DFT results

DFT-r2SCAN run on SrAgZn2Sn (space group Imm2) finished: permittivity at 633 nm (ε1) = -3.7, permittivity at 633 nm (ε2) = 16
r2SCAN + SOC run on calcium osmium nitride Ca2OsN4 (space group P2_1) finished: r2SCAN gap with the coupling = 1.92 eV
DFT-r2SCAN run on La5Mg4In4 (space group I4/m) finished: states at the Fermi level per eV per atom of its element (La 5d) = 0.92, states at the Fermi level per eV per atom of its element (La 4f) = 0.084, states at the Fermi level per eV per atom of its element (In 5s) = 0.019, states at the Fermi level per eV per atom of its element (In 5p) = 0.48
r2SCAN+U run on bismuth magnesium manganese oxide Bi2MgMnO6 (space group P2_1/c) finished: electrons per atom (filled shells, O 2p) = 5.1, band centre from the valence band top (filled shells, O 2p) = -3.14 eV
DFT-r2SCAN run on rubidium silver plutonium oxide Rb4AgPu3O12 (space group Im-3m) finished: electron effective mass = 4.70 electron masses
DFT-r2SCAN run on intermetallic Y4Mg5In (space group C2/m) finished: mean Bader basin volume (Y) = 22.1 Å³, mean Bader basin volume (Mg) = 25.9 Å³, mean Bader basin volume (In) = 45.0 Å³
DFT-r2SCAN run on La4O4Se2S (space group Amm2) finished: gap slope with pressure = 14.4 meV/GPa, theoretical gap slope with log volume = -1.18 eV, theoretical least direct gap slope with log volume = -1.18 eV, hydrostatic bulk modulus = 81.8 GPa
DFT-r2SCAN run on YbRuRhGe2 (space group I-4m2) finished: field gradient Vzz (Ru) = 1.12 ×10²¹ V/m², field gradient's asymmetry (Ru) = 0.00, quadrupole coupling size (Ru) = 12.4 MHz, highest NQR line (Ru) = 3.73 MHz, field gradient Vzz (Rh) = 3.35 ×10²¹ V/m², field gradient's asymmetry (Rh) = 0.00
DFT-r2SCAN run on intermetallic Sr2Pt4InSn3 (space group P-4m2) finished: field gradient Vzz (Sr) = 1.26 ×10²¹ V/m², field gradient's asymmetry (Sr) = 0.15, quadrupole coupling size (Sr) = 9.31 MHz, highest NQR line (Sr) = 1.55 MHz, field gradient Vzz (In) = -1.89 ×10²¹ V/m², field gradient's asymmetry (In) = 0.00
DFT-r2SCAN run on Ta6NbAl (space group Cmmm) finished: resistivity times mean free path along worst axis = 17.4 ×10⁻¹⁶ Ω m²
r2SCAN shifted to the HSE06 gap run on strontium silver bismuth oxide Sr2AgBiO6 (space group P2_1/c) finished: refractive index at 589 nm (at 4° from c) = 2.15, refractive index at 589 nm (along b) = 2.69, refractive index at 589 nm (nearly perpendicular to the bc plane) = 2.84
DFT-HSE06 run on silver copper gallium telluride AgCu2GaTe4 (space group I-42m) finished: theoretical band gap = 0.0 eV